First-principles data

Cd(NH3)2S (C2/c); r²SCAN+rVV10; electron density of states mass: 0.32 m_e; effective density of conduction states at 300 K: 4.6e+18 per cm³; distance to the next conduction band: 1.01 eV; hole mass: 1.5 m_e; hole density of states mass: 6.7 m_e; effective density of valence states at 300 K: 4.3e+20 per cm³
Gd(SeO₄)Cl (C2/m); r²SCAN; electron density of states mass: 3.9 m_e; effective density of conduction states at 300 K: 1.9e+20 per cm³; distance to the next conduction band of its spin: 0.14 eV; distance to the conduction bottom of the other spin: 0.14 eV; hole mass: 1.6 m_e; hole density of states mass: 5.5 m_e
BaCdPH (R3̄m); r²SCAN; electron density of states mass: 0.84 m_e; effective density of conduction states at 300 K: 1.9e+19 per cm³; distance to the next conduction band: 1.12 eV; hole mass: 0.50 m_e; hole density of states mass: 1.1 m_e; effective density of valence states at 300 K: 2.8e+19 per cm³
β-GaS; r²SCAN+rVV10; electron density of states mass: 1.7 m_e; effective density of conduction states at 300 K: 5.7e+19 per cm³; distance to the next conduction band: 0.23 eV; hole mass: 0.54 m_e; hole density of states mass: 1.2 m_e; effective density of valence states at 300 K: 3.1e+19 per cm³